First-principles data

## one Co atom adsorbed on two Cu monolayers grown pseudomorphically on Ru(0001)
r²SCAN+rVV10 results
remark: not checked against measurements; the added element's arrangement is assumed
hopping diffusion barrier in the easiest direction: 0.077 eV
barrier for exchange with a surface atom: 0.394 eV